DFT results

Calculations on MgMnMo₂O₈ [P2] (+1% biaxial strain in the (010) plane, other dimensions held) with HSE06 yield a mean NN distance of 1.857 Å, a shortest O–neighbor distance in the first coordination shell of 1.765 Å and a longest O bond length in the first coordination shell of 2.193 Å.
With r²SCAN, we obtain for Tl₂GaAl₂N₅ [I4̄m2] (on the lattice of In2GaAl2N5) a mean NN distance of 1.979 Å and an average of the 4 shortest interatomic distances from the Tl site of 2.186 Å.
Calculations on Hf₂PdAs₄ [P4̄m2] (+2.25% shear strain between [110] and [001]) with r²SCAN yield a mean NN distance of 2.607 Å, a shortest Pd–neighbor distance in the first coordination shell of 2.462 Å and a longest Pd bond length in the first coordination shell of 2.473 Å.
With PBEsol, we obtain for LiPt₃ [Pm3̄m] (on the lattice of ErPt3) a mean NN distance of 2.861 Å and an average of the 12 shortest interatomic distances from the Li site of 2.861 Å.
Calculations on Mo₄Cr₃WMn₄Ga₄ [P4̄3m] (on the lattice of Mo4Cr3WMn4Al4) with PBEsol yield a mean NN distance of 2.550 Å and an average of the 14 shortest interatomic distances from the Ga site of 2.745 Å.
Calculations on SrLa₂PbO₆ [R3̄] (on the lattice of CaLa2PbO6) with HSE06 yield a mean NN distance of 2.195 Å and an average of the 6 shortest interatomic distances from the Sr site of 2.400 Å.
Calculations on TiMoN [I4₁md] (+2% uniaxial strain along [110], other dimensions held) with r²SCAN yield a mean NN distance of 2.064 Å, a shortest Ti–neighbor distance in the first coordination shell of 2.055 Å and a longest Ti bond length in the first coordination shell of 2.138 Å.
With r2SCAN+rVV10, we obtain for Pb2Se3 [R-3m] (on the lattice of Sn2Se3) a mean NN distance of 2.855 Å and an average of the 6 shortest interatomic distances from the Pb site of 2.913 Å.
Calculations on W₂S₃ [P2₁/m] (+1% biaxial strain in the (001) plane, other dimensions held) with r²SCAN yield a mean NN distance of 2.401 Å, a shortest W–neighbor distance in the first coordination shell of 2.341 Å and a longest W bond length in the first coordination shell of 2.827 Å.
With r²SCAN, we obtain for TiMoCo6 [P-6m2] (-3% biaxial strain in the (0001) plane, other dimensions held) a mean NN distance of 2.377 Å, a shortest Mo–neighbor distance in the first coordination shell of 2.444 Å and a longest Mo bond length in the first coordination shell of 2.497 Å.
Calculations on ZrTiV3Ni [R3m] (on the lattice of ZrTiV3Ir) with r²SCAN yield a mean NN distance of 2.686 Å and an average of the 6 shortest interatomic distances from the Ni site of 2.564 Å.
Calculations on Ba₃CaAg₄Se₂Te₂F₄ [I4mm] (+2.4% biaxial strain in the (001) plane, other dimensions held) with HSE06 yield a mean NN distance of 2.656 Å, a shortest Ag–neighbor distance in the first coordination shell of 2.796 Å and a longest Ag bond length in the first coordination shell of 3.250 Å.
With HSE06, we obtain for wurtzite AlN (+1.5% shear strain between [1-100] and [11-20]) a mean NN distance of 1.883 Å, a shortest N–neighbor distance in the first coordination shell of 1.883 Å and a longest N bond length in the first coordination shell of 1.898 Å.
With r²SCAN, we obtain for La₄NiPt₃Sn₂ [Cm] (+2% biaxial strain in the (010) plane, other dimensions held) a mean NN distance of 2.865 Å, a shortest Sn–neighbor distance in the first coordination shell of 2.734 Å and a longest Sn bond length in the first coordination shell of 3.022 Å.
Calculations on CaAg2AlSe4 [I222] (on the lattice of BaAg2AlSe4) with PBEsol yield a mean NN distance of 2.563 Å and an average of the 8 shortest interatomic distances from the Ca site of 3.303 Å.
With HSE06, we obtain for CuNb₁₃O₃₃ [C2/m] (+4.5% biaxial strain in the (100) plane, other dimensions held) a mean NN distance of 1.871 Å, a shortest Cu–neighbor distance in the first coordination shell of 1.862 Å and a longest Cu bond length in the first coordination shell of 1.862 Å.